Within DFT-PBE, the (010) surface of Ta3CN2 in Amm2 (18.5 Å thin film) is found to have a vacuum work function of 4.4 eV.